| compound | case | functional | remark | result |
|---|---|---|---|---|
| amorphous InGaZnO4 | nearest metal to an H on metal at an O vacancy holding one H (charge +1) | HSE06 ΔSCF on r2SCAN geometries | not checked against measurements; a learned potential made the glass; without the cell's charged background, about 0.2 eV higher per unit of positive charge; some sites aren't minima in HSE06; some sites include a lasting rearrangement of the glass | lowest Zn 2p binding energy shift among 17 Zn sites with respect to the Zn average in the defect-free film -0.24 eV; Zn 2p core-level binding energy shift relative to the Zn average in the defect-free film (maximum over 17 sites where the atom is Zn) 1.17 eV; Zn 2p core-level binding energy shift relative to the Zn average in the defect-free film, averaged over the 12 sites bonded to 3 O and 1 H 0.37 eV; Zn 2p core-level binding energy shift relative to the Zn average in the defect-free film, averaged over the 4 sites bonded to 4 O and 1 H 0.12 eV |
| reaction in which OH⁻, accompanied by N(CH3)4⁺, splits the Si–N bond of the silicon nitride model fragment Si(NH2)3-NHSiH3 in an aqueous medium | associative route in 1 M pre-associated etchant with 3 extra explicit solvent waters | ωB97M-V/SMD//B3LYP-D4 | this method missed its lab check; ωB97M-V's Si-N barriers are far below those from measured etch rates | Gibbs free energy barrier at 25 °C (largest rise from the reactants or any preceding minimum) 71.6 kJ mol⁻¹; base-10 logarithm of the per-bond Eyring rate in s⁻¹ at 25 °C and a pre-associated etchant concentration of 1 mol L⁻¹ 0.3 |
| gaseous RuOF | 10 Pa mixed with 100 Pa of N2 | unimolecular rate theory on PBE0-D3(BJ) | the same calculation in ωB97M-V missed its lab check on main-group rates; the fastest channel needs a change of spin, so may be far slower; a ground state's spin is unsure; spin-orbit coupling is treated only roughly | log₁₀ k_uni,tot (s⁻¹), upper bound for one-step decomposition at T = 100 °C -50.1; log₁₀ k_uni,tot (s⁻¹), upper bound for one-step decomposition at T = 200 °C -37.5; log₁₀ k_uni,tot (s⁻¹), upper bound for one-step decomposition at T = 300 °C -29.4; log₁₀ k_uni,tot (s⁻¹), upper bound for one-step decomposition at T = 400 °C -23.6 |
| amorphous In-Ga-Zn oxide (In:Ga:Zn = 2:2:1) | O atom (bonded to 2 In, 1 Ga and 1 Zn; 2.89 Å from the defect) at interstitial H (charge +1; as a hydroxyl; nearest metals Zn at 2.5 Å, Zn at 2.6 Å, Ga at 2.7 Å, In at 2.7 Å and In at 2.9 Å) | HSE06 on r2SCAN geometries | such values missed their lab check; a learned potential made the glass | oxygen-17 quadrupolar coupling C_Q -2.22 MHz |
| gaseous SO2Br⁺ | rearranged, cation of: bromodioxosulfur | ωB97M-V//ωB97X-D3(BJ) | - | lowest-energy spin multiplicity 1 |
| the reaction CO* → C* + O* on Mo(321) | - | r2SCAN+rVV10//rev-vdW-DF2 | the same calculation in rev-vdW-DF2 missed its lab check | activation barrier relative to the adsorbed reactant 0.56 eV; apparent activation energy relative to the gas-phase reactant -1.86 eV |
| O-deficient site (V_O) with 2 H added, close to the a-HfO2/a-InGa3Zn2O8 interface | a-HfO2 side of interface 1, d = 1.0 Å | HSE06 | one site in one model | spin-only total magnetic moment of the supercell, charge state +2 0.00 μ_B |
| hydroxylated monoclinic HfO2(001), with 7.6 bridging OH per nm², after adsorbing 5.7 HCl per nm² | 1.05 nm² cell | r2SCAN+rVV10 | a rebuilt layer, which a real surface needn't reach; from a provisional projection | ⟨ICOHP⟩ of intact Hf–O back bonds, before modification, surface Hf sites taking up 1 added Cl -4.84 eV; final-state average ICOHP of the unbroken back bonds to O of surface Hf atoms having 1 added Cl neighbours -4.63 eV |